{"compound": "amorphous SiO2 slab with 2.1 –OSiMe3/nm² and 2.1 OH/nm² on its surface", "system": "Cl atom (bonded to Si of the surface) of reacted BCl3 (split into CH3BCl2 (with CH3 from the slab, with no bond to the surface) and Cl (on Si)), coverage 0.69 per nm²", "method": "r2SCAN ΔSCF on r2SCAN+rVV10 geometries", "remark": "not checked against measurements; one small patch, and a learned potential made the glass; the surface is metastable, as it has a lower form; other products may be lower", "E_B(Cl 2p3/2) − E_B(Cl 2p3/2, Cl bonded to B in BCl3 gas) [eV]": -2.29, "ΔBE_initial(Cl 2p3/2) vs. Cl bonded to B in BCl3(g) [eV]": -1.34, "final-state contribution to the Cl 2p3/2 core-level shift relative to Cl bonded to B in gas-phase BCl3 [eV]": -0.95}
{"compound": "bare monoclinic HfO2(-111)", "system": "Cl atom (in Cl3Ge; bonded to Ge, and to Hf of the surface; one of 2 alike) of reacted GeCl4 (split into Cl3Ge (on Hf and O) and Cl (on Hf)), coverage 0.76 per nm²", "method": "r2SCAN ΔSCF on r2SCAN+rVV10 geometries", "remark": "not checked against measurements; other products may be lower", "E_B(Cl 2p3/2) − E_B(Cl 2p3/2, Cl bonded to Ge in GeCl4 gas) [eV]": -0.96, "ΔBE_initial(Cl 2p3/2) vs. Cl bonded to Ge in GeCl4(g) [eV]": 0.27, "final-state contribution to the Cl 2p3/2 core-level shift relative to Cl bonded to Ge in gas-phase GeCl4 [eV]": -1.23}
{"compound": "hydroxylated wurtzite ZnO(0001) (5.6 bridging OH/nm²)", "system": "Cl atom (in Cl4Ta; bonded to Ta; Cl-Ta 2.42 Å) of reacted TaCl5 (split into Cl4Ta (on O and Zn) and Cl (on Zn)), coverage 0.92 per nm²", "method": "r2SCAN ΔSCF on r2SCAN+rVV10 geometries", "remark": "not checked against measurements; the slab has an unscreened polarization field; other products may be lower", "core-level Cl 2p3/2 binding-energy shift relative to Cl bonded to Ta in gaseous TaCl5, a mean over 5 such atoms [eV]": -4.77, "initial-state part of the Cl 2p3/2 BE shift, referenced to Cl bonded to Ta in gaseous TaCl5, mean over 5 such atoms [eV]": -3.92, "final-state (screening) contribution to the Cl 2p3/2 binding-energy shift relative to Cl bonded to Ta in gaseous TaCl5, averaged over 5 such atoms [eV]": -0.85}
{"compound": "clean β-Si3N4(0001) surface", "system": "Cl atom (in Cl2Si; bonded to Si, and to Si of the surface) of the adsorbed product of the step SiCl3* → SiCl2* + Cl* (earlier: Si2Cl6 dissociates at its bond to SiCl3; SiCl3 = trichlorosilyl), coverage 0.67 per nm²", "method": "HSE06 ΔSCF on r2SCAN+rVV10 geometries", "remark": "not checked against measurements; the surface is metastable, as it has a lower form; the product may have lower forms", "E_B(Cl 2p3/2) − E_B(Cl 2p3/2, Cl bonded to Si in Si2Cl6 gas) [eV]": -0.63}